First-principles data

formula, functional, result
Pnma SnS(100) on P42/nmc Zn3P2(101), r2SCAN+rVV10 with HSE06 band edges, VBO (SnS − Zn3P2) -0.958 eV; CBO (SnS − Zn3P2) -0.901 eV
"P63/mmc LiNbO2(0001) on P42/mnm MgF2(110), fit 2", r2SCAN+rVV10 with HSE06 band edges, VBO (LiNbO2 − MgF2) 8.49 eV; CBO (LiNbO2 − MgF2) 1.21 eV